Computed values

Q: What does r2SCAN give for the MgZnSnIrSbO₈ (111) surface in P2 (remark: may be polar)?
A: The E_surf is 1.1 J m-2.

Q: What does r2SCAN give for the chalcopyrite CuInS₂ (102) surface in I-42d?
A: The E_surf is 0.6 J m-2.

Task: estimate the r2SCAN result for the NaLaTi₂O₆ (001) surface in Pmn2₁ (remark: may be polar).
Answer: E_surf 1.2 J m-2

Q: What does r2SCAN give for the Cd₁₄TiTe₁₆ (001) surface in P-42m (remark: may be polar)?
A: The E_surf is 0.7 J m-2.

Q: What does r2SCAN give for the (100) surface of Y6Ni3Rh3Bi4Sb2 in Pmm2 (no spin)?
A: The E_surf is 1.1 J m-2.

Task: estimate the r2SCAN result for the PtGe₂O₆ (110) surface in Pbcn.
Answer: E_surf 1.6 J m-2

Q: What does r2SCAN give for the Zn₂Be₃Te₅ (10-1) surface in P2₁?
A: The E_surf is 0.3 J m-2.

Q: What does r2SCAN give for the Co₄AgSb₁₂ (110) surface in Im-3 (no spin)?
A: The E_surf is 0.8 J m-2.

Task: estimate the r2SCAN result for the Nb₃Rh₁₁Cu₄ (191) surface in Cmmm.
Answer: E_surf 2.2 J m-2

Q: What does r2SCAN give for the Zn₄V₂O₉ (11-2) surface in P2₁?
A: The E_surf is 0.8 J m-2.

Q: What does r2SCAN+rVV10 give for the (100) surface of HgBeTe2 in I-42d?
A: The E_surf is 0.5 J m-2.

Q: What does r2SCAN give for the wurtzite-kesterite Ag₂ZnSiS₄ (032) surface (remark: perhaps lowered by a distortion)?
A: The E_surf is 0.4 J m-2.

Q: What does r2SCAN give for the Mo₃Zn₂N (210) surface in P4₁32?
A: The E_surf is 2.3 J m-2.

Q: What does r2SCAN give for the TiNbMo (01-11) surface in P3m1?
A: The E_surf is 2.4 J m-2.

Task: estimate the r2SCAN result for the LiTa₂B₆ (30-32) surface in P6/mmm.
Answer: E_surf 2.9 J m-2

Q: What does r2SCAN give for the Ni₂GaAl (211) surface in Fm-3m (no spin)?
A: The E_surf is 1.9 J m-2.

Task: estimate the r2SCAN result for the MgCd₂GeTe₄ (100) surface in I-4.
Answer: E_surf 0.4 J m-2

Task: estimate the r2SCAN+rVV10 result for the Cd₆Te₅S (010) surface in Cm.
Answer: E_surf 0.4 J m-2

Q: What does r2SCAN+rVV10 give for the Ag₂HgGeSe₄ (101) surface in I-4?
A: The E_surf is 0.4 J m-2.

Q: What does r2SCAN give for the Al₂SiO₅ (001) surface in C2/c?
A: The E_surf is 1.6 J m-2.

Q: What does r2SCAN give for the BiAlTeO₆ (0001) surface in P312 (remark: may be polar)?
A: The E_surf is 2.4 J m-2.

Task: estimate the r2SCAN result for the (111) surface of Li2O in Fm-3m.
Answer: E_surf 0.7 J m-2

Task: estimate the r2SCAN+rVV10 result for the Sc₁₈Sn₄N₁₇ (001) surface in P4/mmm.
Answer: E_surf 0.3 J m-2

Q: What does r2SCAN give for the CaHf₃₁C₁₆N₁₆ (110) surface in Cm?
A: The E_surf is 1.6 J m-2.